DFT results

Crystal, Case, Functional, Remark, Isotropic component of the aluminum-27 hyperfine interaction [MHz], b(²⁷Al) = (A_∥ − A_iso)/2 [MHz]
wurtzite AlN, "oxygen–oxygen defect pair (O_N–O_N), charge +1, spin 1/2, about Cs symmetry, nucleus: Al with 2 N at 1.88 to 1.91 Å and 2 O at 1.99 to 2.00 Å, with the most spin", r2SCAN on HSE06 geometries, this charge is never the stable one; the isotropic part lacks core polarization, 417, 21.4
corundum (Al₂O₃), "carbon–carbon defect pair (C_O–C_Al), charge 0, spin 1/2, about C1 symmetry, nucleus: Al with 5 O at 1.84 to 2.00 Å and 1 C at 2.06 Å, 2.06 Å from the atom with the most spin", PBEsol on HSE06 geometries, the isotropic part lacks core polarization, 56.6, 8.18